Computed values

r2SCAN meta-GGA run on Hf2RhAg3 in P4mm finished: electronic DOS in a window of about ±0.2 eV centered on the Fermi energy = 0.563 states/eV per atom